tetragonal Pd3Co4 (No. 139) was studied in r²SCAN, where its theoretical density equals 10.38 g/cm3, its signed distance to the hull of all other phases (positive above) equals 46 meV atom⁻¹, its cohesive energy per atom equals 4.43 eV/atom and its density of states at the Fermi level equals 0.77 per eV per atom. Within r²SCAN, trigonal NbTaMgBa3O9 (No. 156) is found to have a theoretical density of 6.89 g/cm3, a signed distance to the hull of all other phases (positive above) of 0 meV atom⁻¹ and a cohesive energy per atom of 6.45 eV/atom. rhombohedral TmTlTe2 (No. 166) was studied in HSEsol (remark: 4f levels left out), where its calculated direct band gap equals 1.94 eV and its calculated E_g^SOC equals 0.69 eV. Within r²SCAN, tetragonal AlPt3Ni12 (No. 123) is found to have a volume of 11.7 Å^3/atom. tetragonal Ni3ErSi (No. 107) was studied in r²SCAN, where its volume equals 14.0 Å^3/atom. Within r2SCAN+rVV10, δ-Y2S3 (P21/m) is found to have an E_f of -2.42 eV/atom. Experimentally, it has a formation enthalpy of -1180 kJ/mol (298 K). Within r²SCAN, the (10-11) face of rhombohedral Mn2La3Sb3O14 (No. 166) (remark: may be polar) is found to have a surface energy σ of 0.96 J/m^2. Within HSE06, trigonal LiAsTeO6 (No. 149) is found to have a calculated direct band gap of 4.97 eV.